First-principles data

## Ga/SiGe(110) interface
r²SCAN results
areal energy density of the interface: 0.81 J m⁻²

## VPd₃/GaN(000-1) interface
r²SCAN results
areal energy density of the interface: 1.22 J m⁻²